DFT results

[GGA-PBEsol] TbNiBC (space group P4/nmm), Pd on the Ni site (Pd_Ni), 1 in 8: lattice parameter a = 3.526 Å, c = 7.522 Å, average of the 4 shortest interatomic distances from the doping site = 2.173 Å, relative change in mean atomic volume = 1.660 %
[HSE] CdHg₂S₃ (space group Cc): lattice parameter a = 7.238 Å, lattice parameter b = 12.54 Å, c = 7.243 Å, D_calc = 6.540 g cm⁻³, ⟨dNN⟩ = 2.554 Å, lattice parameter β (conventional cell) = 109.5 degrees
[r²SCAN] KOsOBr4, Ba substituting for K in a sheet, 1 in 4: lattice parameter a = 3.701 Å, lattice parameter b = 7.704 Å, height difference Δz between the highest and lowest atoms = 3.599 Å, average of the 16 shortest interatomic distances from the doping site = 3.667 Å, per-atom area change ΔA/A0 = -0.760 %
[r²SCAN] Pb₂BiBr (space group R-3m): lattice parameter a = 4.668 Å, c = 22.24 Å, D_calc = 8.348 g cm⁻³, ⟨dNN⟩ = 3.233 Å, Br–neighbour distance averaged over the 6 closest atoms = 3.353 Å